With r2SCAN, we obtain for 6H-perovskite Ba$_{3}$Ir$_{2}$O$_{9}$Zr an elastic stiffness C11 of 247 GPa, an elastic stiffness C12 of 93.1 GPa, an elastic stiffness C13 of 104 GPa, an elastic stiffness C33 of 289 GPa and an elastic stiffness C44 of 64.0 GPa.

Calculations on Ba$_{2}$MgPd$_{3}$Sn$_{4}$ [#115] with r2SCAN yield an elastic stiffness C11 of 107 GPa, an elastic stiffness C12 of 31.5 GPa, an elastic stiffness C13 of 55.7 GPa, an elastic stiffness C33 of 88.9 GPa, an elastic stiffness C44 of 27.5 GPa and an elastic stiffness C66 of 21.3 GPa.

Calculations on Co$_{2}$Pd$_{2}$Pt$_{3}$ [#12] with r2SCAN yield an elastic stiffness C46 of -9.3 GPa.

With r2SCAN, we obtain for Au$_{4}$HfPd$_{4}$ [#139] an elastic stiffness C11 of 227 GPa, an elastic stiffness C12 of 120 GPa, an elastic stiffness C13 of 151 GPa, an elastic stiffness C33 of 225 GPa, an elastic stiffness C44 of 75.5 GPa and an elastic stiffness C66 of 40.7 GPa.

Calculations on PtCuAgAu [P4mm] with r2SCAN yield an elastic stiffness C11 of 243 GPa, an elastic stiffness C12 of 111 GPa, an elastic stiffness C13 of 145 GPa, an elastic stiffness C33 of 182 GPa, an elastic stiffness C44 of 58.9 GPa and an elastic stiffness C66 of 36.2 GPa.

With r2SCAN+rVV10, we obtain for ordered Ba$_{0.5}$Sr$_{0.5}$Te [#166] an elastic stiffness C11 of 60.0 GPa, an elastic stiffness C12 of 17.7 GPa, an elastic stiffness C13 of 25.3 GPa, an elastic stiffness C33 of 53.3 GPa, an elastic stiffness C44 of 29.2 GPa and an elastic stiffness C14 of 10.8 GPa.

Calculations on Al$_{5}$NiY [#123] with r2SCAN yield an elastic stiffness C11 of 217 GPa, an elastic stiffness C12 of 30.5 GPa, an elastic stiffness C13 of 40.7 GPa, an elastic stiffness C33 of 217 GPa, an elastic stiffness C44 of 59.4 GPa and an elastic stiffness C66 of 73.1 GPa.

With r2SCAN, we obtain for CoTi3Se6 [R-3] an elastic stiffness C15 of -7.4 GPa.